| formula | space group | theory | E$_{form}$ [eV atom⁻¹] |
|---|---|---|---|
| Cr3Si-type Mo$_{3}$Pt | - | DFT-PBE | -0.1 |
| Ni$_{3}$Sn$_{2}$Bi$_{2}$ | C2/m | DFT-PBEsol | -0.1 |